SiCl<sub>4</sub>* dissociation to SiCl<sub>3</sub>* + Cl* at the (111) surface of molybdenum / harmonic transition-state theory on optB88-vdW//rev-vdW-DF2 (remark: the same calculation in rev-vdW-DF2 missed its lab check on barriers; it probably has a faster way to split; no saddle, as the path falls straight to the products; a reactant or product has no intact minimum; further bonds break past the saddle) / log10(k<sub>rev</sub>/s⁻¹) at 300 °C, per site at unit coverages: -10.7